Simulation summary

CoGaAl2(110) slab [Cmcm] | r²SCAN | work function 4.36 eV
Tl3AsSe3 [P213], temperature: 600, bands: hse06, carriers: holes, doping: 19 | perturbation theory (r²SCAN) | electronic permittivity, as AMSET was given it 10.2
Cu(BF4)F [Pnma] | r²SCAN+U+rVV10 | computed least direct gap 3.50 eV
boron nitride [F-43m] | GW (G₀W₀@r²SCAN) | computed band gap 6.60 eV; vs expt.: band gap 6.27 eV (β, indirect)